DFT results

formula & system & theory & Si–Si separation in the transition state (bond formed in the reaction) [Å] & TS bond length of the new H-Si bond [Å] & saddle-point distance R(Si···H) of the bond broken in the reaction [Å] \\
\hline
otherwise chlorine-terminated Si(001)-2×1 surface & reaction Si3H8(g) → Si3H7* + H* (dissociative adsorption) at the two atoms of one dimer (bare Si and bare Si), 2.36 nm² cell & r2SCAN+rVV10 & 2.91 & 1.59 & 1.74 \\